Simulation summary

CdHgZn2Te4 (space group Pm), +2.4% biaxial strain in the (001) plane, other dimensions held / r²SCAN (remark: doubtful: two programs disagree under PBEsol) / strain energy Es 10.91 meV per atom
PuPd2Si2 (space group I4/mmm), biaxial ε∥ = +1.6%, (110) plane / PET-OMat-S (machine-learned potential) / atomic volume 18 Å^3/atom
MgSc2ZrO6 (space group R3) / GGA-PBEsol / static dielectric constant κ 18
Rb4HfSe4 (space group I-42m), biaxial ε∥ = +2.25%, (001) plane / MGGAC / theoretical band gap Eg 3.2 eV
CsSr2BiO5 (space group Immm) / DD-RSH-CAM / theoretical minimum direct band gap 4.316 eV
LiNbIrAl (space group F-43m) / HISS / theoretical minimum direct band gap 1.890 eV / direction-averaged hole mass mh (harmonic mean) 0.273 mₑ
K2PdH3Cl (space group Amm2) / GGA-PBEsol (remark: doubtful) / electron band mass 0.50 mₑ
CoPtSi4 (space group P4/mmm) / GGA-PBEsol / bulk modulus B 178 GPa